compound, space group, case, functional, remark, surface energy γ [J/m^2]
FeAl3, P4/mmm, (110) surface, DFT (r2SCAN), -, 1.10
AcBiOF4 (10-10), P3m1, -, DFT (r2SCAN), perhaps lowered by a distortion, 1.05
LaMoN3 (11-20), R3c, -, DFT (PBEsol), -, 1.27
AuGaTe2, I-42m, (105) surface, DFT (r2SCAN), -, 0.18
ReTe2Cl12 (01-1), P-1, -, r²SCAN+rVV10, -, 0.16
In2Se2S (110), Cc, -, r²SCAN+rVV10, may be polar, 0.64
Th3IrH4O4 (100), Amm2, -, r²SCAN+rVV10, -, 0.99
BaIn2Ge6As2 (0001), P-3m1, -, DFT (r2SCAN), -, 0.86
TlMgGaF6 (211), Imma, -, DFT (r2SCAN), -, 0.60
CaCoN, P42/mmc, (102) surface, DFT (r2SCAN), -, 1.46
KTiS2 (11-26), R-3m, -, DFT (r2SCAN), -, 0.34
NaBaFe3O6, Ia-3, (110) surface, r²SCAN+U, -, 0.62
chalcopyrite ZnGeSb2 (101), -, -, DFT (r2SCAN), -, 0.62
Mn3Al, P63/mmc, (0001) surface, DFT (r2SCAN), -, 1.58
LiIn4GeBi3 (211), P-43m, -, r²SCAN+rVV10, -, 0.61
Pd2Pt2In, C2/c, (010) surface, DFT (r2SCAN), -, 1.34
ThScPt2, Fm-3m, (331) surface, DFT (r2SCAN), perhaps lowered by a distortion, 0.99
magnesium orthosilicate (Mg2SiO4), P-3m1, (11-21)-oriented surface, DFT (r2SCAN), -, 1.45
Sc4C3 (100), I-43d, another cut, r²SCAN+rVV10, may be polar, 2.34
HfFe4Si2 (010), Pnnm, -, DFT (r2SCAN), -, 2.43
K2Sn2Se3 (110), Pmmn, -, r²SCAN+rVV10, perhaps lowered by a distortion, 0.16
Fe4Ir, I4/m, (121) surface, DFT (r2SCAN), -, 2.54
NbV4CrAu2 (100), P-4m2, -, DFT (r2SCAN), -, 2.20
NaOH·H2O (110), C2/m, -, r²SCAN+rVV10, perhaps lowered by a distortion, 0.22